[BLYP] CsCl-type FeAl, Ir_Al defect, 1 out of 16 (remark: doubtful: it includes the strain energy of another functional's geometry): substitution energy = 0.58 eV
[r²SCAN] Co6SiGe2 (space group P-62m), Al substituting for Ge, 1 in 6: substitution energy = -0.70 eV
[r2SCAN+rVV10+SOC] ordered CdS0.75Te0.25 (space group Cm), P_Te defect, 1 out of 4 (remark: doubtful: it includes the strain energy of another functional's geometry): substitution energy = 1.34 eV
[r2SCAN+rVV10] Mn2CoAl (space group F-43m), Pb substituting for Al, 1 in 8 (remark: doubtful: the run may have ended in a false, metastable or unconverged electronic or spin state): substitution energy = 1.91 eV
[r2SCAN+D4] CuAs7PS7Br (space group P21/c), Te_Br defect, 1 out of 4: substitution energy = 2.27 eV
[r2SCAN+D3(BJ)-ATM] CdInGaO4 (space group Cm), N_O defect (next to 2 Cd, 1 Ga and 1 In), 1 out of 16: substitution energy = 4.59 eV
[PBEsol] Mg2ZrFeRh4 (space group P4/mmm), Sn_Mg defect (site 1 of 2), 1 out of 8: substitution energy = -0.21 eV
[r²SCAN] Rh2PtCuAl8 (space group C222), Co_Cu defect, 1 out of 4 (remark: doubtful: the cells may differ in a second way, such as a distortion that only some of them made, so their differences needn't come from the stated change): substitution energy = -0.74 eV
[MACE-MPA-0 (machine-learned potential)] FeAl6 (space group Cmcm), Sc_Al defect (site 2 of 3), 1 out of 24: substitution energy = -0.47 eV
[r²SCAN] Mg7Ga4 (space group P-6m2), Sn_Ga defect (11-fold site), 1 out of 12: substitution energy = 0.14 eV
[PET-OMat-S (machine-learned potential)] BaZrAs2O8 (space group P-3), Ti_As defect, 1 out of 6: substitution energy = -3.68 eV
[PBEsol] CuPN2 (space group I-42d), Ir substituting for Cu, 1 in 10: substitution energy = 3.64 eV
[mBEEF] Ba5Ta4O15 (space group P-3m1), In substituting for Ta (3-fold site), 1 in 4 (remark: doubtful: it includes the strain energy of another functional's geometry): substitution energy = 8.92 eV
[r²SCAN] AlB2-type VB2 (space group P6/mmm), La substituting for V, 1 in 8 (remark: doubtful): substitution energy = 6.49 eV
[PBEsol] V3Si (space group C2), Ga_Si defect, 1 out of 8: substitution energy = 1.41 eV
[TM] SrScPt2In (space group I-4m2), Nb_Sc defect, 1 out of 5 (remark: doubtful: it includes the strain energy of another functional's geometry): substitution energy = 1.67 eV
[BEEF-vdW] ordered Mg0.5Zn1.5RhSi (space group P3m1), Ge_Si defect (site 1 of 2), 1 out of 8: substitution energy = 0.37 eV
[MACE-MPA-0+D3(BJ) (machine-learned potential)] ordered SnS1.6Se0.4 (space group P-3m1), Cl_S defect (site 3 of 4), 1 out of 24: substitution energy = -0.31 eV
[PET-OMAD-S (machine-learned potential)] Ag2SiTe3 (space group Cm), Au substituting for Ag, 1 in 12: substitution energy = 0.22 eV
[HSE06] InGa6As7 (space group Imm2), Sn_As defect (site 4 of 4), 1 out of 14 (remark: doubtful: it includes the strain energy of another functional's geometry): substitution energy = 1.98 eV
[r2SCAN+rVV10] Sc3PtNi2 (space group P4/mmm), Zr_Sc defect (8-fold site), 1 out of 12 (remark: doubtful): substitution energy = 0.19 eV
[HSE06] As2Se3 (space group C2/m), W substituting for As (3-fold site), 1 in 12 (remark: doubtful: it includes the strain energy of another functional's geometry): substitution energy = 1.11 eV
[MACE-MPA-0 (machine-learned potential)] CrRh2Sb (space group I4/mmm), Mo_Cr defect, 1 out of 8: substitution energy = 0.59 eV
[HSE06] Cs4HCl2Br (space group P2/m), Rb substituting for Cs (next to 2 Br, 3 Cl and 1 H), 1 in 16 (remark: doubtful: it includes the strain energy of another functional's geometry): substitution energy = 0.06 eV
[r2SCAN+rVV10] Y2Ir3Zn (space group R-3m), Rh_Ir defect, 1 out of 12: substitution energy = -0.01 eV
[HSE06] BaIr (space group P63/mmc), Pd_Ir defect (site 1 of 2), 1 out of 16 (remark: doubtful: the cells may differ in a second way, such as a distortion that only some of them made, so their differences needn't come from the stated change): substitution energy = -1.31 eV
[HSE06] TaZnAl2 (space group P4/mmm), Sn_Ta defect, 1 out of 8: substitution energy = 2.49 eV
[r²SCAN] tetragonal AgInSe2, Re_Ag defect, 1 out of 10 (remark: doubtful): substitution energy = 4.00 eV
[PET-MAD-S 1.6 (machine-learned potential)] ZrIr2Zn (space group Fm-3m), Au substituting for Ir, 1 in 16: substitution energy = 0.72 eV
[HSE06] YZnIn2 (space group P4/mmm), La_Y defect, 1 out of 8: substitution energy = 0.12 eV
[LDA] NbPd2Al3 (space group P4/mmm), Hf_Nb defect, 1 out of 4 (remark: doubtful: it includes the strain energy of another functional's geometry): substitution energy = -0.34 eV
[r2SCAN+SOC] TiAgZn6 (space group P4/mmm), Mg substituting for Ti, 1 in 4 (remark: doubtful: it includes the strain energy of another functional's geometry): substitution energy = 1.00 eV